DFT results

C17H17NO2S in P21 was studied in r2SCAN+rVV10, where its electron density of states mass equals 5.7 m_e, its effective density of conduction states at 300 K equals 3.4e+20 per cm³, its distance to the next conduction band equals 0.00 eV, its hole mass equals 36 m_e, its hole density of states mass equals 15 m_e and its effective density of valence states at 300 K equals 1.4e+21 per cm³. Within r2SCAN meta-GGA, Pd₆VY in P4/mmm, #123 is found to have a log moment slope with log volume of 1.89 and a hydrostatic bulk modulus of 155 GPa. Within r2SCAN+U+rVV10, Co(PF6)2 in P-1 is found to have a bulk over shear modulus of 1.56, a longitudinal sound speed of 3.94 km/s, a transverse sound speed of 2.31 km/s, a mean sound speed of 2.57 km/s, a Debye temperature of 344 K and a minimum lattice thermal conductivity of 0.97 W/(m K). Np₃Fr₄Si₄O₁₇ in C2/m, #12 was studied in r2SCAN+U, where its energy above hull equals 0.0 meV/atom and its density equals 6.55 g/cm³. ZrSi2O6 in C2/c was studied in GW (G₀W₀@r2SCAN), where its computed least direct gap equals 8.43 eV, its quasiparticle weight at valence top equals 0.79, its quasiparticle weight at conduction bottom equals 0.82, its computed band gap with spin-orbit coupling equals 8.28 eV and its computed least direct gap with spin-orbit coupling equals 8.42 eV. Within r2SCAN+rVV10, ScSr₂O₃Br in P4/nmm, #129 is found to have a bulk over shear modulus of 1.46, a longitudinal sound speed of 5.09 km/s, a transverse sound speed of 3.05 km/s, a mean sound speed of 3.37 km/s, a Debye temperature of 387 K and a minimum lattice thermal conductivity of 0.92 W/(m K). Within r2SCAN meta-GGA, Sn₃Rh₄MgY₂ in P-4m2, #115 is found to have a states at Fermi level with spin-orbit coupling of 0.56 per eV per atom. Within r2SCAN shifted to the HSE06 gap, KLaSiC₄N₈ in P2₁2₁2, #18 is found to have an onset of direct absorption at 1 per μm of 5.32 eV, a computed onset above band gap of 0.09 eV, an onset of direct absorption at 10 per μm of 5.48 eV, a direct absorption at 589 nm of 0.00 per μm and an efficiency of an ideal solar cell 0.5 μm thick by direct absorption of 0.0 %. Within r2SCAN meta-GGA, the Mössbauer hyperfine parameters of 189Os in OsPaFeO₆ in C2/c, #15 is found to have an isomer shift against a source of ¹⁸⁹Ir (Os) of 0.23 mm/s. Within r2SCAN meta-GGA, AlRu₅Zr₂B₂ in P4/mbm, #127 is found to have a field gradient Vzz (Zr) of 6.47 ×10²¹ V/m², a field gradient's asymmetry (Zr) of 0.73, a quadrupole coupling size (Zr) of 27.6 MHz, a highest NQR line (Zr) of 7.63 MHz, a field gradient Vzz (Al) of 0.87 ×10²¹ V/m² and a field gradient's asymmetry (Al) of 0.00. Within r2SCAN meta-GGA, HfPt₂Ge in Cmcm, #63 is found to have a formation energy of -0.9 eV per atom. Ga₃Ru₄Zr₂ in C2/m, #12 was studied in r2SCAN meta-GGA, where its computed band gap equals 0.0 eV. Within r2SCAN meta-GGA, Ga₂Ti in I4₁/amd, #141 is found to have an electrons per atom (filled shells, Ti 3d) of 3.0, a band centre from the Fermi level (filled shells, Ti 3d) of -1.89 eV, an electrons per atom (filled shells, Ga 4s) of 1.0, a band centre from the Fermi level (filled shells, Ga 4s) of -6.93 eV, an electrons per atom (filled shells, Ga 4p) of 2.2 and a band centre from the Fermi level (filled shells, Ga 4p) of -4.00 eV. Within r2SCAN+rVV10 shifted to the HSE06 gap, C₁₂H₁₁N₃OS in P-1, #2 is found to have a refractive index at 589 nm (at 50° from c) of 1.65, a refractive index at 589 nm (at 48° from a) of 2.02 and a refractive index at 589 nm (at 41° from b) of 2.55. Within HSE06 hybrid DFT, Al₉KO₁₄ in P2₁/c, #14 is found to have a computed band gap of 6.0 eV. Within r2SCAN+rVV10, Mo₆MnTe₆ in C2/m, #12 is found to have a net magnetic moment of 0.4 μB per atom.